1. LiNaO6Ta2 in R3: SevenNet-0 (machine-learned potential) elastic constant C44 17.22 GPa, highest zone-centre vibration of the computed cell 761.2 cm⁻¹, Poisson's ratio (Hill average) 0.305, longitudinal speed of sound in a polycrystal 4.136 km/s, transverse speed of sound in a polycrystal 2.192 km/s, elastic Debye temperature 314.8 K
2. Al2Ru3Si in P-3m1: LAK (remark: doubtful: it includes the strain energy of another functional's geometry) energy of mixing from RuAl and RuSi in the Pm-3m structure -67.43 meV/atom
3. SiGe in R-3m, Sb substituting for Ge, 1 in 14: MS2 (remark: doubtful: it includes the strain energy of another functional's geometry) substitution energy 1.09 eV
4. In4SSeTe2 in Pm: HSE06@PBE computed smallest direct gap 0.453 eV
5. Al2Cu in P-3m1, (10-10)-oriented surface, 7.5 Å thin film: EAM (force field) surface energy 1.24 J/m²
6. Si4TaTi in Amm2, (010)-oriented surface, 5.3 Å thin film: PW91 work function 4.66 eV
7. CdO8W2Zn in P2, vanadium-on-W substitution (6-fold site), 1/4 substitution: AM05 (remark: doubtful) net spin moment of the cell 0.917 μB
8. KO3Cl phase II in R3m: r2SCAN+D3(BJ)-ATM static dielectric constant 5.3 [experiment: KO3Cl (P21/m): static permittivity = 5.1 (298 K, at 2 MHz)]
9. rutile chromium dioxide in P4_2/mnm, (100)-oriented surface, 8.8 Å thin film: PBEsol surface energy 1.14 J/m²
10. AlAs5In4NSc in P3m1: PBEsol density 5.115 g/cm³, mean distance to the nearest neighbour 2.442 Å, lattice constant a 4.118 Å, lattice constant c 20.33 Å, mean distance from N to its nearest neighbour 1.862 Å, mean distance from As to its nearest neighbour 2.567 Å
11. GaAl3Sb2As2 in Pm: r2SCAN longitudinal speed of sound in a polycrystal 5.113 km/s, transverse speed of sound in a polycrystal 2.934 km/s, elastic Debye temperature 327.6 K
12. HfO4Sn in I4_1md, (110)-oriented surface, 4.8 Å thin film: revPBE electron affinity 4.96 eV
13. Mo2SeTe3 in P3m1, neutral Te vacancy (site 2 of 3), 24-atom cell: B3LYP (remark: doubtful: the run may have ended in a false, metastable or unconverged electronic or spin state) computed gap between filled and empty levels 0.000 eV, net spin moment of the cell 0.500 μB, largest spin moment on one atom 0.232 μB
14. Ni, (11-20) film, about 8 Å thick, with Co for the outermost Ni: PBE mean distance to the nearest neighbour 2.385 Å, height between the outermost atoms 6.005 Å, distance from a replaced site to the nearest atom of the rest of the film 2.379 Å
15. CHf2O in R-3m, (10-10)-oriented surface, 3.7 Å thin film: PBEsol density of states within about 0.2 eV of the Fermi level 0.647 states/eV per atom
16. trigonal strontium digermanide, (11-20)-oriented surface, 6.2 Å thin film: r2SCAN surface energy 0.67 J/m²